Calculated properties

- AsCNb2 MAX phase: r2SCAN modulus of rigidity (G) 131 GPa, modulus of elasticity 327 GPa
- NaAg3HfS4 (P-43m): r2SCAN modulus of rigidity (G) 13 GPa, modulus of elasticity 34 GPa
- CuPtAsSe2 (Cmc21): r2SCAN+rVV10 modulus of rigidity (G) 43 GPa, modulus of elasticity 113 GPa
- Ga3O3(PO4) (R3m): r2SCAN+rVV10 modulus of rigidity (G) 68 GPa, modulus of elasticity 181 GPa
- Si4Ta3 (No. 139): r2SCAN modulus of rigidity (G) 135 GPa, modulus of elasticity 328 GPa
- CGeMn2Y (No. 63): r2SCAN modulus of rigidity (G) 70 GPa, modulus of elasticity 169 GPa
- GeMgRu (No. 129): r2SCAN modulus of rigidity (G) 54 GPa, modulus of elasticity 137 GPa
- AlCuPt3 (No. 65): r2SCAN modulus of rigidity (G) 77 GPa, modulus of elasticity 207 GPa
- BiInO2 (P63/mmc): r2SCAN+rVV10 modulus of rigidity (G) 41 GPa, modulus of elasticity 111 GPa
- Bi4GeS7 (No. 164): r2SCAN+rVV10 modulus of rigidity (G) 23 GPa, modulus of elasticity 58 GPa
- Al3Hf4 (No. 191): r2SCAN+rVV10 modulus of rigidity (G) 100 GPa, modulus of elasticity 237 GPa
- YGe2 (Cmcm): r2SCAN modulus of rigidity (G) 50 GPa, modulus of elasticity 124 GPa
- Ag2CdSnSe3S (P1): r2SCAN+rVV10 modulus of rigidity (G) 12 GPa, modulus of elasticity 33 GPa
- roquesite (copper indium sulfide): r2SCAN modulus of rigidity (G) 27 GPa, modulus of elasticity 73 GPa
- Li24Nb7VO32 (R3m): r2SCAN modulus of rigidity (G) 65 GPa, modulus of elasticity 160 GPa
- As2CaO6 (No. 162): r2SCAN modulus of rigidity (G) 73 GPa, modulus of elasticity 184 GPa
- CaO5Si2 (No. 2): r2SCAN+rVV10 modulus of rigidity (G) 84 GPa, modulus of elasticity 209 GPa
- GeS3Y4 (No. 166): r2SCAN+rVV10 modulus of rigidity (G) 54 GPa, modulus of elasticity 134 GPa
- HgCo(SeCN)4 (I-4): r2SCAN+rVV10 modulus of rigidity (G) 6 GPa, modulus of elasticity 16 GPa
- SeTe (No. 152): r2SCAN+rVV10 modulus of rigidity (G) 13 GPa, modulus of elasticity 34 GPa
- BiIn4Te3 (No. 139): r2SCAN+rVV10 modulus of rigidity (G) 23 GPa, modulus of elasticity 61 GPa
- Bi2In3GaSe9 (P21/m), no spin: r2SCAN+rVV10 modulus of rigidity (G) 16.2 GPa, modulus of elasticity 41 GPa
- CoDy2Si2 (No. 12): r2SCAN modulus of rigidity (G) 70 GPa, modulus of elasticity 170 GPa
- Ga6Hf3V2 (No. 59): r2SCAN modulus of rigidity (G) 86 GPa, modulus of elasticity 208 GPa
- Ni4Pb3Si (No. 11): r2SCAN modulus of rigidity (G) 19 GPa, modulus of elasticity 51 GPa
- Rh4Ga3Si (R3): r2SCAN modulus of rigidity (G) 62 GPa, modulus of elasticity 168 GPa
- RhSiTa (No. 62): r2SCAN modulus of rigidity (G) 131 GPa, modulus of elasticity 336 GPa
- Co3FeNb2 (No. 194): r2SCAN modulus of rigidity (G) 73 GPa, modulus of elasticity 193 GPa
- Al7O48RhW12 (No. 1): r2SCAN modulus of rigidity (G) 40 GPa, modulus of elasticity 90 GPa
- Ti2Cu3 (P4/nmm): r2SCAN modulus of rigidity (G) 65 GPa, modulus of elasticity 170 GPa
- CaPb3Se4 (No. 65): r2SCAN+rVV10 modulus of rigidity (G) 30 GPa, modulus of elasticity 77 GPa
- MoTc2Ti (No. 225): r2SCAN+rVV10 modulus of rigidity (G) 132 GPa, modulus of elasticity 339 GPa